Calculated properties

formula, space group, case, functional, remark, specific surface energy [J m⁻²]
Al3ZnRh4(110) surface, Im-3m, -, r2SCAN, -, 2.2
Pt2LaSr3Ba4(130) surface, C2, -, r2SCAN, -, 0.5
rhenium triboride(01-11) surface, P-3m1, -, r2SCAN, -, 3.3
Hf7TiO16, P1, (10-1) surface, r2SCAN, -, 1.4
germanium dioxide(101) surface, P2/m, -, r2SCAN, -, 1.1
Ru3TaC(111) surface, Pm-3m, -, r2SCAN+rVV10, -, 2.4
Dy9S8F11(110) surface, Imm2, -, r2SCAN+rVV10, -, 1.1
NiCoFe2(110) surface, P4/mmm, -, r2SCAN, -, 2.1
NaAsTe2(110) surface, I4_1md, -, r2SCAN, -, 0.2
ordered ZnSnAs0.5P1.5(210) surface, C2, -, r2SCAN, -, 0.8
B27 hafnium monoboride(101) surface, -, -, r2SCAN, -, 2.6
bismuth ferrite(010) surface, Pna2_1, -, r2SCAN+U, -, 0.9
AlCu6Si(012) surface, Pmm2, -, r2SCAN, -, 1.5
Ga2ZnY(001) surface, Cmcm, -, r2SCAN, -, 1.2
MgGeP2, I-42d, (001) surface, r2SCAN, -, 1.0
Pt8Y8O27(001) surface, Cm, -, r2SCAN, may be polar, 1.5